* amorphous Sc2O3 on top of single-layer MoSe2: DFT (r2SCAN) (remark: a learned potential made the glass; this method failed its lab check) dielectric film density 3.718 g cm⁻³, electronic dielectric constant of the gate insulator 4.258
* amorphous Al2O3 on top of InGaP2: DFT (r2SCAN) (remark: a learned potential made the glass; this method failed its lab check) dielectric film density 3.015 g cm⁻³, electronic dielectric constant of the gate insulator 2.713